Simulation summary

compound	symmetry	case	theory	remark	average rate of phonon scattering by defects at 0.5 THz [ns⁻¹]	average rate of phonon scattering by defects at 1 THz [ns⁻¹]
wurtzite ZnO	P63mc	P on O's site, charge -1, no free-carrier scattering, 1e20 defects/cm³	PBEsol (partly with r²SCAN force constants) + T-matrix and Boltzmann transport	the same calculation in r2SCAN missed its lab check on dopants that give free carriers; the defect's scattering is probably a little low; the change in the bonds probably reaches beyond the atoms calculated; the longest shear waves are probably too slow	0.045	0.79